Computed values

formula; symmetry; system; functional; remark; result
Sr9Ca17SnO27 (11-20); R3m; -; r²SCAN; -; surface energy 1.0 J/m2
La11CeAu12Bi16; P-4; -; HSEsol; -; "largest atomic moment 1.01 μB; magnetisation 0.01 T"
La2Zn12Al5; R-3m; (10-11) surface; r²SCAN; -; work function 3.9 eV
SrV10O15; Cmce; -; r2SCAN+U; the magnetic order is undecided; "largest atomic moment 1.73 μB; magnetisation 0.00 T; lead of parallel spins over the best other order -58 meV per magnetic atom"
W15IrC16; Fmm2; compare: mixture; LDA against the same mixture relaxed again; -; energy in LDA above the mixture of its competing phases 61 meV per atom
ZrTa2B4 (112); Immm; -; r²SCAN; -; surface energy 3.1 J/m2
ZrFe4Al; F-43m; -; r²SCAN; -; mean energy of a set of vacancies 2.09 eV
TaFeP; Pnma; -; r2SCAN+rVV10; -; volume 12 Å³/atom
FeGa4; Im-3m; -; r²SCAN; -; "shear modulus 56 GPa; Young's modulus 139 GPa"
Hf2ZrSb; Cmcm; -; r²SCAN; -; bulk modulus 113 GPa
magnesium indium telluride; I-4; -; G0W0 with spin-orbit coupling; -; calculated band gap 2.1 eV
UIrSi; Pnma; (101) surface, slab: large; r²SCAN; -; adsorption energy of CO by r2SCAN -1.894 eV
ScTi3N (221); Pm-3m; -; r²SCAN; -; surface energy 1.8 J/m2
CaAl4 (101); I4/mmm; -; r²SCAN; -; work function 3.2 eV
LiSr4Si4N8F; P4nc; -; a calculation of Ce³⁺'s light (r2SCAN+U ΔSCF and a learned potential's force constants); -; width of each of Ce³⁺'s two emission bands at 300 K 321 meV
K2CuP4O12; Cc; -; r²SCAN; the magnetic order is undecided; magnetic moment 0.1 μB/atom